Simulation summary

Within PBEsol, PbBa7Si4O16 (Pm, #6) is found to have a mixing enthalpy with respect to Pnma Ba2SiO4 and Pnma Pb2SiO4 of 2.774 meV atom⁻¹.